DFT results

r²SCAN predicts that the H–Hf complex (H(i)–Hf(Ge)) in alpha-quartz germanium dioxide [P3_121] (charge +1, C1 symmetry, local vibrational mode: the 2nd highest of 3, a bend or wag of H across its bond to O) has a harmonic isotopic shift on replacing ¹⁶O with ¹⁸O at a site 1.01 Å from the defect's H of -4.5 cm⁻¹.
ωB97M-V//ωB97X-D3(BJ) gives the gas-phase dissociative ionization e⁻ + Si(OMe)3(acac) → Si(OMe)2(acac)⁺ + OCH3 + 2 e⁻ (acac: acetylacetonato) (remark: not checked against measurements) a thermochemical threshold E_th(0 K) of 8.51 eV.
HSE06 on r²SCAN geometries predicts that an O atom (bonded to 4 In; 3.52 Å from the defect) at an O vacancy with one H 2.1 Å away (charge -1; as H on metal; the missing O was bonded to 3 In; the metals nearest to the vacant site are In at 1.7 Å, In at 1.8 Å, In at 2.2 Å, In at 3.6 Å and In at 3.9 Å) in a-In-Zn-O (cation ratio In:Zn = 5:1) (remark: such values missed their lab check; a learned potential made the glass; the structure isn't a minimum in HSE06; metals trap two of the electrons, and in HSE06 such forms are almost never as stable as charge +1) has a ¹⁷O quadrupolar coupling constant C_Q of 1.71 MHz.
HSE06 on r²SCAN geometries gives Mg interstitial at the perfect 1/3⟨11-20⟩(0001) screw dislocation in hexagonal aluminum nitride (AlN) [P6_3mc] (Burgers vector 1/3⟨11-20⟩, line along ⟨11-20⟩, core structure: shuffle set, in the middle of a six-membered ring, one defect per 12.4 Å of line) (remark: the same calculation in r2SCAN missed its lab check in Si; the core shifts or is rebuilt, so it depends on the defects' spacing) a defect–dislocation binding energy at E_F = E_V + 0.27 eV, positive for attraction of 1.47 eV and a defect–dislocation binding energy at E_F = E_V + 5.28 eV, positive for attraction of 6.37 eV.
DD-r²SCAN gives the Zn–Zn complex (Zn(Ga)–Zn(Ga)) in gallium nitride (GaN) (lowest-energy configuration for each charge state) (remark: the pair may not be bound; its two charges lie on unlike sites or axes; not checked against measurements) an E(-/2-) - E_VBM of 1.44 eV, a pressure coefficient of ε(-1/-2) − E_V of 5 meV/GPa and a pressure dependence of the (-1/-2) level depth below E_C, d(E_C − E_T)/dP of 32 meV/GPa.
optB88-vdW//rev-vdW-DF2 gives the reaction SiH3N(CH3)2* → N(CH3)2* + SiH3* on Si-terminated CoSi2(111) precovered with 3.4 (EtCp) per nm² (periodic surface cell of 1.49 square nanometres) (remark: the same calculation in rev-vdW-DF2 missed its lab check on clean surfaces' barriers; the layer has a lower arrangement that the search missed) an activation barrier relative to the adsorbed reactant of 1.42 eV and an apparent activation barrier, referenced to the gas-phase reactant of 0.86 eV.
BEEF-vdW on rev-vdW-DF2 geometries gives an ordered monolayer of the alcohol C8H18O (R-OH → RO* + H*, R = octyl, H* on a surface anion) on bare tetragonal SrTiO3(001), TiO2-ended (remark: not checked against measurements; a small difference, which magnifies errors) a reaction energy ΔE_r per molecule inserted into the monolayer (from 3.30 to 4.95 molecules/nm², negative if downhill) of -1.2 eV.
r²SCAN + T-matrix and Boltzmann transport predicts that Gd on In's site in bixbyite In2O3 [Ia-3] (C2-symmetric In site, neutral, 1e20 defects/cm³, 300 K, relaxation-time approximation) (remark: this method missed its lab check) has a 50% accumulation frequency of the lattice thermal conductivity of 1.5 THz and a phonon mean free path ℓ at which the normalised accumulated κ is 50% of 130 nm.
LAK on r²SCAN geometries gives an O atom (bonded to 2 In and 2 Ga; 2.97 Å from the defect) (the lower in coupling of 2 such) at interstitial H (charge -1; as a hydroxyl; nearest metals Zn at 2.7 Å, Ga at 2.7 Å, Ga at 2.9 Å, In at 2.9 Å and Ga at 3.2 Å) in amorphous InGaZnO_x (In/Ga/Zn molar ratio 1/3/2) (remark: such values missed their lab check; a learned potential made the glass; metals trap two of the electrons, and in HSE06 such forms are almost never as stable as charge +1) a ¹⁷O quadrupolar coupling constant C_Q of -1.16 MHz.
DD-r²SCAN gives Ca substituting for La (Ca(La)) in rhombohedral lanthanum aluminate (total spin moment of 1 μB in the 0 charge state and 0 μB in the -1 charge state) (remark: from an extrapolated curve; such barriers missed their lab check, and real ones can be far lower) a classical barrier for hole capture at charge state -1 (configuration-coordinate diagram) of 0.02 eV and a nonradiative hole capture barrier in the Marcus approximation, charge state -1 before capture of 0.04 eV.
transition-state theory on RPBE with r²SCAN+rVV10's prefactor predicts that a Si adatom on Mg(0001) (remark: the same calculation in r2SCAN+rVV10 missed its lab check on barriers) has a site-to-site jump frequency per path along the easiest direction at 25 °C of 1.9e+10 s⁻¹, a site-to-site jump frequency per path along the easiest direction at 100 °C of 5.8e+10 s⁻¹ and a site-to-site jump frequency per path along the easiest direction at 250 °C of 2.1e+11 s⁻¹.
RPBE-D3//r²SCAN+rVV10 gives OH adsorbed on GaAs(110), with one OH on each top Ga and one H on each top As (coverage 0.74 per nm², intact) (remark: not checked against measurements; the surface is metastable, as it has a lower form; at best metastable, as a reacted form is lower in r2SCAN+rVV10; a bond of the surface opens) an E_ad (negative values indicate attraction to the surface) of -1.60 eV.
HSE06 on r²SCAN geometries gives an In atom (bonded to 5 O; to 6 O without the defect; 2.66 Å from the defect) at interstitial H (charge -1; as a hydroxyl; nearest metals Zn at 2.5 Å, In at 2.5 Å, Zn at 2.6 Å, In at 2.7 Å and Zn at 2.7 Å) in a-In-Zn-O (cation ratio In:Zn = 1:3) (remark: such values missed their lab check, which had only other elements; a learned potential made the glass; it may ionize in a larger cell; metals trap two of the electrons, and in HSE06 such forms are almost never as stable as charge +1) a ¹¹⁵In quadrupolar coupling constant C_Q of -290 MHz.
GGA-PBEsol predicts that Pd substituting for Si (Pd(Si)) in 4H-silicon carbide [P6_3mc] (polytype 4H, h site of the Si sublattice, defect charge +2) (remark: from a small supercell, whose images affect the defect strongly) has an on-site spring constant k_min of palladium in the most compliant direction of 15.9 eV/Å², an on-site IFC of Pd (intermediate axis) of 16.1 eV/Å² and a Pd self-force constant along the stiffest principal axis of 16.1 eV/Å².
r²SCAN on r²SCAN+rVV10 geometries gives a Cl atom (bonded to Si, and to Ti of the surface; Cl-Si 2.35 Å, Cl-surface Ti 2.52 Å; one of 2 alike) of intact adsorbed SiMeCl3 on bare TiN(100) (coverage 0.86 per nm²) (remark: at best metastable, as a reacted form is lower) a Bader charge on Cl in the ground state of -0.74 e, a Cl Bader charge (core-hole state, incl. hole charge) of -0.06 e and a core-hole-induced increase in the adsorbate's Bader electron count (overestimates CT) of 0.44.
HSE06 (relaxed in HSE06) + transition-state theory with r²SCAN prefactors gives amorphous indium hafnium oxide (In:Hf = 5:1 in atomic ratio) with interstitial hydrogen (model 6 (155 atoms/cell)) (remark: a learned potential made the glass; the activation energy is too high, to judge by measurements on In-Ga-Zn oxides) an activation energy for defect diffusion (charge +1, 100–400 °C) of 1.64 eV and a log10 of the diffusion pre-exponential factor D_0 in cm²/s, charge state +1, 100 to 400 °C of 0.2.